Calculations on the reaction O-H* + Mo(NtBu)2(NMe2)2 → O-Mo(NtBu)2(NMe2)* + HNMe2 (Mo(NtBu)2(NMe2)2 = bis(tert-butylimido)bis(dimethylamido)molybdenum) at a full inhibitor layer of (dimethylamino)trimethylsilane (bound by SiMe3(NMe2) + H* → SiC3H9* + C2H7N; 2.8 per nm²) on amorphous SiO2 with 4.1 OH/nm² (at a gas pressure of 10 Pa, in a 1.45 nm² simulation cell) with transition-state theory on ωB97M-V//r2SCAN+rVV10 (remark: not checked against measurements; one patch of a glass that a learned potential made; the slab has a lower form; with estimated vibrations) yield an Arrhenius activation energy of the surface reaction starting from the adsorbed state at 250 °C of 2.02 eV, a decadic logarithm of the rate coefficient in s⁻¹ for reaction out of the adsorbed state at 250 °C of -11.6, a log10(k_rev/s⁻¹) at 250 °C of 11.2 and a log10 of the reactive sticking probability at 250 °C of -24.5.
With transition-state theory on rev-vdW-DF2//r2SCAN+rVV10, we obtain for the reaction Hf(NMe2)4 → C8H23HfN4* + H* (by C-H scission; Hf(NMe2)4 = tetrakis(dimethylamido)hafnium) at a full inhibitor layer of pyridine (bound by pyridine → C5H4N* + ½ H2; 4.7 per nm²) on clean Cu(111) (at a gas pressure of 10 Pa, in a 1.48 nm² simulation cell) (remark: not checked against measurements; the inhibitors move aside, over an unknown barrier; with estimated vibrations) an Arrhenius activation energy of the surface reaction starting from the adsorbed state at 250 °C of 2.73 eV, a decadic logarithm of the rate coefficient in s⁻¹ for reaction out of the adsorbed state at 250 °C of -16.4 and a log10 of the reactive sticking probability at 250 °C of -31.3.
With transition-state theory on optB88-vdW//r2SCAN+rVV10, we obtain for the reaction HfCp2Me2 → C12H15Hf* + H* (by C-H scission; HfCp2Me2 = bis(cyclopentadienyl)dimethylhafnium) at a full inhibitor layer of pyridine (bound by pyridine → pyridine*; 2.5 per nm²) on bare Ru(0001) (1.57 nm² cell, gas at 10 Pa) (remark: not checked against measurements; the inhibitors move aside, over an unknown barrier; with estimated vibrations) an Arrhenius activation energy of the surface reaction starting from the adsorbed state at 250 °C of 1.63 eV, a decadic logarithm of the rate coefficient in s⁻¹ for reaction out of the adsorbed state at 250 °C of -5.1, a log10(k_rev/s⁻¹) at 250 °C of 2.6 and a log10 of the reactive sticking probability at 250 °C of -15.4.
With transition-state theory on r2SCAN+rVV10, we obtain for the reaction thiophene → C4H3S* + H* (by C-H scission, on the surface's metal atoms) on bare TiN(100) (1.16 nm² cell, gas at 10 Pa) (remark: this method missed its lab check on sticking probabilities) an Arrhenius activation energy of the surface reaction starting from the adsorbed state at 250 °C of 1.72 eV, a log10 of the frequency factor for reaction of the adsorbed molecule in s⁻¹ at 250 °C of 14.7, a decadic logarithm of the rate coefficient in s⁻¹ for reaction out of the adsorbed state at 250 °C of -1.8, a log10(k_rev/s⁻¹) at 250 °C of 5.2 and a log10 of the reactive sticking probability at 250 °C of -8.0.
With transition-state theory on rev-vdW-DF2//r2SCAN+rVV10, we obtain for the reaction N-H* + Ru(EtCp)2 → N-Ru(EtCp)* + EtCpH (Ru(EtCp)2 = bis(ethylcyclopentadienyl)ruthenium) at a full inhibitor layer of butanoic acid (bound by nPrCOOH + NH2* → C4H7O2* + NH3; 4.3 per nm²), less one molecule per cell, on a-Si3N4 surface bearing 4.3 NH2 groups and 4.3 NH groups per nm² (at a gas pressure of 10 Pa, in a 1.16 nm² simulation cell) (remark: not checked against measurements; an unconfirmed saddle; its edge-sharing tetrahedra may be unusually reactive; one patch of a glass that a learned potential made; the slab has a lower form; with estimated vibrations) an Arrhenius activation energy of the surface reaction starting from the adsorbed state at 250 °C of 3.90 eV, a decadic logarithm of the rate coefficient in s⁻¹ for reaction out of the adsorbed state at 250 °C of -24.7, a log10(k_rev/s⁻¹) at 250 °C of 2.8 and a log10 of the reactive sticking probability at 250 °C of -37.4.
Calculations on the reaction C2H5O* + H2 → C2H6O + H* at a full inhibitor layer of iodoethane (bound by EtI + H* → C2H5* + HI; 4.5 per nm²) on amorphous Al2O3 with 7.2 OH/nm² (at a gas pressure of 10 Pa, in a 1.11 nm² simulation cell) with transition-state theory on r2SCAN+rVV10 (remark: this method missed its lab check on layers' densities and losses; a lower path may exist; one patch of a glass that a learned potential made; the slab has a lower form) yield an Arrhenius activation energy of the surface reaction starting from the adsorbed state at 250 °C of 1.65 eV, a log10 of the frequency factor for reaction of the adsorbed molecule in s⁻¹ at 250 °C of 10.0, a decadic logarithm of the rate coefficient in s⁻¹ for reaction out of the adsorbed state at 250 °C of -5.9, a log10(k_rev/s⁻¹) at 250 °C of 12.9 and a log10 of the reactive sticking probability at 250 °C of -19.3.
Calculations on the reaction Cl* + Si2H6 → H* + SiH2(SiH3)Cl on Si(100)-(2×1) with Cl-Si-Si-Cl surface dimers (one Cl per dimer atom) (at a gas pressure of 10 Pa, in a 1.18 nm² simulation cell) with transition-state theory on rev-vdW-DF2//r2SCAN+rVV10 (remark: this method missed its lab check on sticking probabilities; a lower, reacted state exists) yield an Arrhenius activation energy of the surface reaction starting from the adsorbed state at 250 °C of 1.43 eV, a decadic logarithm of the rate coefficient in s⁻¹ for reaction out of the adsorbed state at 250 °C of -2.7, a log10(k_rev/s⁻¹) at 250 °C of 1.2 and a log10 of the reactive sticking probability at 250 °C of -16.4.
Calculations on the reaction Mo(cht)(CO)3 → Mo(cht)(CO)2* + CO* (Mo(cht)(CO)3 = tricarbonyl(cycloheptatriene)molybdenum) at a full inhibitor layer of butylphosphonic acid (bound by BuPO3H2 → PC4H10O3* + ½ H2; 5.9 per nm²) on clean Mo(110) (at a gas pressure of 10 Pa, in a 1.54 nm² simulation cell) with transition-state theory on optB88-vdW//r2SCAN+rVV10 (remark: not checked against measurements; a structure isn't fully relaxed; a surface atom is drawn up, over an unknown barrier; from a constrained structure, not a true saddle; with estimated vibrations) yield an Arrhenius activation energy of the surface reaction starting from the adsorbed state at 250 °C of 5.64 eV, a decadic logarithm of the rate coefficient in s⁻¹ for reaction out of the adsorbed state at 250 °C of -44.7 and a log10 of the reactive sticking probability at 250 °C of -57.6.
With transition-state theory on optB88-vdW//r2SCAN+rVV10, we obtain for the reaction O-H* + Hf(MeCp)2Me(OMe) → O-Hf(MeCp)2Me* + MeOH (Hf(MeCp)2Me(OMe) = methoxo(methyl)bis(methylcyclopentadienyl)hafnium) at a full inhibitor layer of butanethiol (bound by BuSH + OH* → C4H9S* + H2O; 3.3 per nm²), less one molecule per cell, on amorphous HfO2 with 6.7 OH/nm² (at a gas pressure of 10 Pa, in a 1.19 nm² simulation cell) (remark: not checked against measurements; one patch of a glass that a learned potential made; with estimated vibrations) an Arrhenius activation energy of the surface reaction starting from the adsorbed state at 250 °C of 0.41 eV, a decadic logarithm of the rate coefficient in s⁻¹ for reaction out of the adsorbed state at 250 °C of 6.4, a log10(k_rev/s⁻¹) at 250 °C of 9.9, a −kB d ln k_des/d(1/T) of the gaseous product at 250 °C of 0.61 eV, a base-10 logarithm of the product desorption rate constant in s⁻¹ at 250 °C of 9.8 and a log10 of the reactive sticking probability at 250 °C of -2.3.
With transition-state theory on rev-vdW-DF2//r2SCAN+rVV10, we obtain for the reaction Hf(MeCp)2Me2 → HfC13H15* + H* + H* + CH3* (in which further bonds part too; Hf(MeCp)2Me2 = dimethylbis(methylcyclopentadienyl)hafnium) on clean W(110) (at a gas pressure of 10 Pa, in a 1.13 nm² simulation cell) (remark: this method missed its lab check on sticking probabilities; a higher saddle may lie on the way; crowded by its periodic images; other bonds change too; the adsorbed molecule has a nearly broken bond; with estimated vibrations) an Arrhenius activation energy of the surface reaction starting from the adsorbed state at 250 °C of 0.10 eV and a decadic logarithm of the rate coefficient in s⁻¹ for reaction out of the adsorbed state at 250 °C of 12.4.
Calculations on the reaction O-H* + Ge2H6 → O-GeH2(GeH3)* + H2 on amorphous Si2N2O (1.7 NH2/nm², 3.4 OH/nm², 3.4 NH/nm²) (at a gas pressure of 10 Pa, in a 1.18 nm² simulation cell) with transition-state theory on ωB97M-V//r2SCAN+rVV10 (remark: r2SCAN+rVV10 missed its lab check on sticking probabilities; its edge-sharing tetrahedra may be unusually reactive; one patch of a glass that a learned potential made; the slab has a lower form; with estimated vibrations) yield an Arrhenius activation energy of the surface reaction starting from the adsorbed state at 250 °C of 1.84 eV, a decadic logarithm of the rate coefficient in s⁻¹ for reaction out of the adsorbed state at 250 °C of -6.6, a log10(k_rev/s⁻¹) at 250 °C of -3.3 and a log10 of the reactive sticking probability at 250 °C of -18.2.